When the sublimation 1/2 Sr2(C9H19N4)4(s) → SrC18H38N8(g) (C9H19N4 has SMILES CC(=CC(C)=NN(C)C)[N-]N(C)C) (molecular crystal, space group P21/c, 2 formula units per primitive cell) is calculated with r²SCAN-D4//rev-vdW-DF2 (remark: the same calculation in rev-vdW-DF2 missed its lab check on differences between like compounds), the static-lattice sublimation energy is 153.3 kJ mol⁻¹ and the heat of sublimation at 298 K (approximated as static energy − 2RT) is 148.4 kJ mol⁻¹.